compound	symmetry	system	functional	remark	density of electronic states g(E) within roughly 0.4 eV on either side of the Fermi level [states/eV per atom]
Ca2IrSn8	P4/mmm	Y substituting for Ca, 1 in 8	LAK	-	0.351
HfTi₂TaN₄	#156	-	AM05	-	0.369
IrCu7	Pmmm	-	GGA-PBEsol	-	0.481
Ca₂PtSi	#160	Al on the Pt site (Al_{Pt}), 1-in-7 replacement	LDA	-	0.636
Sr3Pd	Cmcm	Ca substituting for Sr (14-fold site), 1 in 18	SCAN+rVV10	-	0.683
Zr₅Pb₃	#193	Hf on the Zr site (Hf_{Zr}) (8-fold site), 1-in-20 replacement	GGA-PBEsol	-	0.710
TiCu2Al	Fm-3m	Cd substituting for Al, 1 in 8	HISS	-	0.289
Y10Sn3As3	P-62m	neutral As vacancy, 32-atom cell	r²SCAN	-	0.754
Pd3In2S2	R-3m	neutral In vacancy (6-fold site), 28-atom cell	r²SCAN	-	0.415
gamma-TiAl	#123	Pb on the Al site (Pb_{Al}), 1-in-16 replacement	HSE	-	0.551
ZrMoSe₃Te	#156	S on the Se site (S_{Se}) (site 3 of 3), 1-in-12 replacement	HSE	-	0.258
Sc4InGaN2	P-6m2	Se substituting for N, 1 in 8	r²SCAN+SOC	-	0.447
Sc4Hf3Zr3Co4	P-1	-	HSE12	-	0.716
Ru₇IrSi₈	#69	-	HSE	doubtful	0.154
MoPd₉Ag₂	#123	In on the Ag site (In_{Ag}), 1-in-4 replacement	r²SCAN+SOC	-	0.844
Sr3NbTi2O9	P-3m1	N substituting for O (next to 2 Ti), 1 in 27	HSE	-	0.152